DFT results

(CH3)3CN adsorbed on Si-terminated tetragonal WSi2(112), 1.66 nm² cell; rev-vdW-DF2 (remark: the surface itself rearranges); work function (3.6 per nm²) 3.15 eV; mean Bader charge per adsorbate (3.6 per nm²) -1.46 e
amorphous InGaZnO4 (cooled at 270 K/ps), In atom (with a share of the trapped electrons; neighbours O at 2.15, 2.22 and 2.33 Å; nearest metal Zn at 3.01 Å; 2.03 Å from the defect) at an O vacancy holding one H (charge -1; as H on metal; the missing O was bonded to 2 In and 1 Ga; nearest metals Zn at 1.7 Å, In at 2.0 Å, In at 2.5 Å, Zn at 3.0 Å and Ga at 3.5 Å); HSE06 on r²SCAN geometries (remark: such values missed their lab check, which had only other elements; a learned potential made the glass; it may ionize in a larger cell; metals trap two of the electrons, and in HSE06 such forms are almost never as stable as charge +1); quadrupole coupling C_Q of ¹¹⁵In 251 MHz; field-gradient asymmetry η 0.75
gas-phase reaction SnMe3(acac) → SnMe3 + acac, acac: acetylacetonato; a collision-limit estimate on r²SCAN-D4//PBE0-D3(BJ) (remark: not checked against measurements); log10 of an upper bound on the high-pressure rate constant in s⁻¹ (200 °C) -14.1; log10 of an upper bound on the high-pressure rate constant in s⁻¹ (300 °C) -8.2; log10 of an upper bound on the high-pressure rate constant in s⁻¹ (400 °C) -4.1
gas-phase reaction Mo(OtBu)6 + NH3 → Mo(NH2)(OtBu)5 + tBuOH; r²SCAN-D4//PBE0-D3(BJ) (remark: not checked against measurements); reaction enthalpy at 298 K 41.4 kJ/mol